First-principles data

* hafnium iron platinum antimonide Hf2FePtSb2 (I-42d), neutral Fe_Sb, supercell size: 24 atoms: PBEsol (remark: doubtful) net spin moment of the cell 3 μB
* barium platinum gallium arsenide Ba2Pt6GaAs (R-3m): r2SCAN lattice constant a 6.691 Å, lattice constant c 16.93 Å